* As on the Si site at the metastable C54 TiSi2(001)‖N-terminated wurtzite AlN(000-1) coincidence interface, one solute atom in 0.79 nm², cells matched 4:9 at the surfaces, in-plane twist 0.1°, AlN strains 2.5% and 1.9%, abc setting ordered shortest to longest: r²SCAN (remark: not checked against measurements; an idealized interface, with no sites tried inside the AlN; the clean interface may be only metastable) lowest segregation energy, referenced to a substitutional site in bulk TiSi2 (negative values favour segregation) -0.18 eV